DFT results

Ti2Co2RhIrAl2 in P-4m2 / DFT-r2SCAN / B0 199 GPa
Ni7Si2P5 in Pbcn / DFT-r2SCAN / N(EF) 0.32 per eV per atom